Simulation summary

| crystal | case | functional | remark | result |
|---|---|---|---|---|
| reaction Ru(EtCp)(dmpd)* + O* → Ru(CH3C(CH2)CC(CH2)CH3)(EtCp)* + OH* on Ru(10-11) | dmpd: 2,4-dimethylpentadienyl | rev-vdW-DF2 | - | C-H separation at the saddle point for the dissociating bond 1.55 Å; H-O bond length in the transition state (forming bond) 1.17 Å; imaginary frequency of the transition state (magnitude, rigid slab) 1270 cm^-1; q_ads(TS), net Bader charge -0.84 e; ΔE_ZPE‡ for the forward reaction -0.15 eV |
| Rh(CH₂CHCH₂)₃ + O → Rh(CH₂CHCH₂)₂(CH₂CHCH) + OH reaction with all species adsorbed on Rh(111) | - | rev-vdW-DF2 | a lower path, on which other bonds change too, may exist | C-H separation at the saddle point for the dissociating bond 1.42 Å; H-O bond length in the transition state (forming bond) 1.27 Å; imaginary frequency of the transition state (magnitude, rigid slab) 1418 cm^-1; q_ads(TS), net Bader charge -0.38 e; ΔE_ZPE‡ for the forward reaction -0.16 eV |
| reaction (MeCp)* → cyclo[C(CH2)CHCHCHCH]* + H* on Pt(111) | - | rev-vdW-DF2 | - | C-H separation at the saddle point for the dissociating bond 1.46 Å; imaginary frequency of the transition state (magnitude, rigid slab) 822 cm^-1; q_ads(TS), net Bader charge 0.26 e; ΔE_ZPE‡ for the forward reaction -0.15 eV |
| cyclo[C(CHCH)CHCHCHCH]_ad + O_ad → cyclo[C(CCH)CHCHCHCH]_ad + OH_ad on the (110) surface of Mo | - | rev-vdW-DF2 | - | C-H separation at the saddle point for the dissociating bond 1.53 Å; H-O bond length in the transition state (forming bond) 1.24 Å; imaginary frequency of the transition state (magnitude, rigid slab) 1506 cm^-1; q_ads(TS), net Bader charge -2.59 e; ΔE_ZPE‡ for the forward reaction -0.13 eV |
| the reaction CH3CH* + O* → CH2CH* + OH* on Ir(211) | - | rev-vdW-DF2 | - | C-H separation at the saddle point for the dissociating bond 1.50 Å; H-O bond length in the transition state (forming bond) 1.21 Å; imaginary frequency of the transition state (magnitude, rigid slab) 1634 cm^-1; q_ads(TS), net Bader charge -0.73 e; ΔE_ZPE‡ for the forward reaction -0.15 eV |
| H loss from CH₃CH* to give CH₃C* and H* on the Si-terminated (210) facet of HfSi (axis convention b < c < a) | - | rev-vdW-DF2 | - | C-H separation at the saddle point for the dissociating bond 1.70 Å; imaginary frequency of the transition state (magnitude, rigid slab) 1015 cm^-1; q_ads(TS), net Bader charge -1.47 e; ΔE_ZPE‡ for the forward reaction -0.15 eV |
| decomposition of CH₃NCH₂* into CH₃NCH* and H* over Si/Ti-terminated TiSi₂(131) in the C54 phase (lattice constants ordered a < b < c) | - | rev-vdW-DF2 | - | C-H separation at the saddle point for the dissociating bond 1.68 Å; imaginary frequency of the transition state (magnitude, rigid slab) 882 cm^-1; q_ads(TS), net Bader charge -1.40 e; ΔE_ZPE‡ for the forward reaction -0.17 eV |
| CHOH* → COH* + H* on Co/Si-terminated CoSi(100) | - | rev-vdW-DF2 | - | C-H separation at the saddle point for the dissociating bond 1.53 Å; imaginary frequency of the transition state (magnitude, rigid slab) 603 cm^-1; q_ads(TS), net Bader charge -0.78 e; ΔE_ZPE‡ for the forward reaction -0.12 eV |
| acac* → CH₃C(O)CC(CH₃)O* + H* on Al/Ni-terminated NiAl(110) | acac: acetylacetonate | rev-vdW-DF2 | - | C-H separation at the saddle point for the dissociating bond 1.59 Å; imaginary frequency of the transition state (magnitude, rigid slab) 882 cm^-1; q_ads(TS), net Bader charge -1.36 e; ΔE_ZPE‡ for the forward reaction -0.14 eV |
| CH₂C(O)CHC(CH)O + O → CH₂C(O)CHC(C)O + OH reaction with all species adsorbed on Co(0001) | - | rev-vdW-DF2 | - | C-H separation at the saddle point for the dissociating bond 1.52 Å; H-O bond length in the transition state (forming bond) 1.29 Å; imaginary frequency of the transition state (magnitude, rigid slab) 1634 cm^-1; q_ads(TS), net Bader charge -2.47 e; ΔE_ZPE‡ for the forward reaction -0.12 eV |
| the reaction CH4* → CH3* + H* on Ni(111) | - | rev-vdW-DF2 | - | C-H separation at the saddle point for the dissociating bond 1.56 Å; imaginary frequency of the transition state (magnitude, rigid slab) 916 cm^-1; q_ads(TS), net Bader charge -0.12 e; ΔE_ZPE‡ for the forward reaction -0.14 eV |
| reaction CH2NH2* → CHNH2* + H* on Si-terminated ZrSi2(021) (axes c < a < b) | - | rev-vdW-DF2 | - | C-H separation at the saddle point for the dissociating bond 1.60 Å; imaginary frequency of the transition state (magnitude, rigid slab) 1129 cm^-1; q_ads(TS), net Bader charge -1.06 e; ΔE_ZPE‡ for the forward reaction -0.17 eV |
| H transfer from adsorbed cyclo[CH₂CH₂CHCHCH] to the W(110) surface to form adsorbed cyclopentadiene | - | rev-vdW-DF2 | - | C-H separation at the saddle point for the dissociating bond 1.47 Å; imaginary frequency of the transition state (magnitude, rigid slab) 824 cm^-1; q_ads(TS), net Bader charge -1.03 e; ΔE_ZPE‡ for the forward reaction -0.09 eV |
| cleavage of hydrogen from surface-bound CH₃NC(CH₃)NCH₂, with CH₃NC(CH₃)NCH and H both staying adsorbed, on RuAl(100) terminated by aluminum | - | rev-vdW-DF2 | - | C-H separation at the saddle point for the dissociating bond 1.92 Å; imaginary frequency of the transition state (magnitude, rigid slab) 587 cm^-1; q_ads(TS), net Bader charge -1.84 e; ΔE_ZPE‡ for the forward reaction -0.18 eV |
| the reaction CF3CHCHC(CF3)O* → CF3CCHC(CF3)O* + H* on Al-terminated θ-CuAl2(001) | - | rev-vdW-DF2 | - | C-H separation at the saddle point for the dissociating bond 1.50 Å; imaginary frequency of the transition state (magnitude, rigid slab) 933 cm^-1; q_ads(TS), net Bader charge -2.91 e; ΔE_ZPE‡ for the forward reaction -0.18 eV |